Within rev-vdW-DF2, an ordered monolayer of the phosphonic acid C12H27O3P (R-PO(OH)2 → RPO3* + H2, R = dodecyl) on bare Mo(110) surface (remark: this kind of calculation missed its lab check) is found to have a most favourable monolayer density in terms of energy per molecule (of 3.58, 4.09 and 4.77) of 3.58 molecules/nm².
Within DFT-r2SCAN, a metal with a share of the trapped electrons at interstitial H (charge -1; with two electrons trapped on metals) in amorphous In-Zn oxide (In:Zn = 1:5) (remark: such values missed their lab check, which had only other elements; a learned potential made the glass; most sites may ionize in a larger cell; some sites include a lasting rearrangement of the glass; most sites are probably less stable than at charge +1) is found to have a mean abs(C_Q) of ¹¹⁵In over 5 sites where the atom is In of 233 MHz, a ¹¹⁵In C_Q magnitude (min. of 5 In sites) of 115 MHz, a maximum magnitude of the ¹¹⁵In quadrupolar coupling constant C_Q over 5 In sites of 322 MHz and a site-to-site variation in the absolute ¹¹⁵In quadrupole coupling constant C_Q (1σ, 5 indium sites) of 97 MHz.